DFT results

GeSSe, ultrathin sheet, fixed SnSSe cell; PW91 (remark: doubtful); VBM depth below vacuum 6.32 eV
Hf$_4$S$_6$TeSe (Pm); DFT (LDA); average DOS within approximately ±0.4 eV of the Fermi level 0.106 states/eV per atom
MnIr (P4/mmm), ε = +3% along [110], all other strain components zero; DFT-PBE; average DOS within approximately ±0.2 eV of the Fermi level 0.957 states/eV per atom; average Fermi velocity 5.031 10⁵ m/s; spin polarization near the Fermi level 17.18 %
Pd$_4$GeSi$_3$ (R3), fixed Co$_4$GeSi$_3$ cell; DFT-PBE; average DOS within approximately ±0.2 eV of the Fermi level 0.269 states/eV per atom